DFT results

## Cd3S2Te (P63mc)
DFT-HSE06 results
a: 4.320 Å
c-axis lattice parameter: 21.19 Å
density: 5.128 g/cm^3
mean nearest-neighbour (NN) spacing: 2.593 Å
shortest nearest-neighbor distance: 2.541 Å

## ZrNiCuAl (11-20) surface (P-6m2), 6.2 Å thick film
DFT-PBEsol results
E_surf: 2.1 J m⁻²

## Ti3Au3Zn3AlGa2 (P-1)
BEEF-vdW results
enthalpy of formation: -0.3 eV/atom

## NbCo3 (P3m1)
DFT-PBEsol results
remark: not the ground state
average DOS within approximately ±0.4 eV of the Fermi level: 1.421 states/eV per atom
spin polarization near EF: -15.53 %
highest spin magnetic moment among all atomic sites: 1.095 μ_B